Compound & System & Method & Remark & Result \\
\hline
near-surface outward diffusion of atomic O in the Si-terminated NbSi₂(101̄2) slab & the most weakly bound atom of an adsorbed layer of 4.9 O atoms/nm² (5 per cell), with the others left on the surface, from its most stable site 2.15 to 4.3 Å deep to that up to 2.15 Å deep & r²SCAN+rVV10 on rescaled rev-vdW-DF2 geometries & not checked against measurements; not the effective barrier, as the route passes a lower minimum that would trap the atom & saddle-point energy relative to the initial site, ZPE not included 0.90 eV \\
gaseous GaMe2(NMe3) & name: dimethyl(trimethylamine)gallium & G0W0@ωB97X-D3(BJ)//ωB97X-D3(BJ) & not checked against measurements & ionization energy of occupied level 19, counted from the highest, degenerate levels grouped 24.1 eV; ionization energy of occupied level 20, counted from the highest, degenerate levels grouped 24.2 eV; ionization energy of occupied level 21, counted from the highest, degenerate levels grouped 29.6 eV \\